First-principles data

- trigonal ordered Mg₀.₂₅Cd₀.₇₅Se₀.₂₅Te₀.₇₅ (space group P3m1, trigonal), under uniaxial strain of -0.75% in the [112̄0] direction: HSE06 calculated minimum direct energy gap 1.383 eV, ΔE vs. the undeformed cell 0.238 meV per atom, uniaxial tensile stress (negative in compression) -0.305 GPa